Simulation summary

WSrN₃ (C2/m, #12) by DFT-r2SCAN → phonon contribution to the Helmholtz free energy (T = 50 K) 70 meV/atom, phonon contribution to the Helmholtz free energy (T = 100 K) 68 meV/atom, phonon contribution to the Helmholtz free energy (T = 200 K) 57 meV/atom, phonon contribution to the Helmholtz free energy (T = 298 K) 39 meV/atom, phonon contribution to the Helmholtz free energy (T = 600 K) -53 meV/atom, phonon contribution to the Helmholtz free energy (T = 1000 K) -228 meV/atom
Mn₂₃C₆ (Fm3̄m, #225) by DFT-r2SCAN → phonon contribution to the Helmholtz free energy (T = 50 K) 51 meV/atom, phonon contribution to the Helmholtz free energy (T = 100 K) 49 meV/atom, phonon contribution to the Helmholtz free energy (T = 200 K) 39 meV/atom, phonon contribution to the Helmholtz free energy (T = 298 K) 20 meV/atom, phonon contribution to the Helmholtz free energy (T = 600 K) -78 meV/atom, phonon contribution to the Helmholtz free energy (T = 1000 K) -265 meV/atom
SnCr₂Ag₂S₆ (C2/m, #12) by DFT-r2SCAN → phonon contribution to the Helmholtz free energy (T = 50 K) 39 meV/atom, phonon contribution to the Helmholtz free energy (T = 100 K) 35 meV/atom, phonon contribution to the Helmholtz free energy (T = 200 K) 18 meV/atom, phonon contribution to the Helmholtz free energy (T = 298 K) -9 meV/atom, phonon contribution to the Helmholtz free energy (T = 600 K) -133 meV/atom, phonon contribution to the Helmholtz free energy (T = 1000 K) -355 meV/atom
TiScAgS₄ (Imma, #74) by DFT-r2SCAN → phonon contribution to the Helmholtz free energy (T = 50 K) 38 meV/atom, phonon contribution to the Helmholtz free energy (T = 100 K) 35 meV/atom, phonon contribution to the Helmholtz free energy (T = 200 K) 18 meV/atom, phonon contribution to the Helmholtz free energy (T = 298 K) -8 meV/atom, phonon contribution to the Helmholtz free energy (T = 600 K) -130 meV/atom, phonon contribution to the Helmholtz free energy (T = 1000 K) -351 meV/atom
Ag₃Ca₄F₁₂ (Im3̄, #204) by DFT-r2SCAN → phonon contribution to the Helmholtz free energy (T = 50 K) 37 meV/atom, phonon contribution to the Helmholtz free energy (T = 100 K) 33 meV/atom, phonon contribution to the Helmholtz free energy (T = 200 K) 15 meV/atom, phonon contribution to the Helmholtz free energy (T = 298 K) -13 meV/atom, phonon contribution to the Helmholtz free energy (T = 600 K) -142 meV/atom, phonon contribution to the Helmholtz free energy (T = 1000 K) -370 meV/atom
Ca₃SrF₈ (Pm3̄m, #221) by DFT-r2SCAN → phonon contribution to the Helmholtz free energy (T = 50 K) 46 meV/atom, phonon contribution to the Helmholtz free energy (T = 100 K) 44 meV/atom, phonon contribution to the Helmholtz free energy (T = 200 K) 33 meV/atom, phonon contribution to the Helmholtz free energy (T = 298 K) 13 meV/atom, phonon contribution to the Helmholtz free energy (T = 600 K) -91 meV/atom, phonon contribution to the Helmholtz free energy (T = 1000 K) -286 meV/atom
Cu2RhF6 (Pnnm) by DFT-r2SCAN → phonon contribution to the Helmholtz free energy (T = 50 K) 47 meV/atom, phonon contribution to the Helmholtz free energy (T = 100 K) 45 meV/atom, phonon contribution to the Helmholtz free energy (T = 200 K) 31 meV/atom, phonon contribution to the Helmholtz free energy (T = 298 K) 9 meV/atom, phonon contribution to the Helmholtz free energy (T = 600 K) -100 meV/atom, phonon contribution to the Helmholtz free energy (T = 1000 K) -303 meV/atom
CaSr₂TeO₆ (R3̄, #148) by DFT-r2SCAN → phonon contribution to the Helmholtz free energy (T = 50 K) 60 meV/atom, phonon contribution to the Helmholtz free energy (T = 100 K) 58 meV/atom, phonon contribution to the Helmholtz free energy (T = 200 K) 45 meV/atom, phonon contribution to the Helmholtz free energy (T = 298 K) 25 meV/atom, phonon contribution to the Helmholtz free energy (T = 600 K) -73 meV/atom, phonon contribution to the Helmholtz free energy (T = 1000 K) -260 meV/atom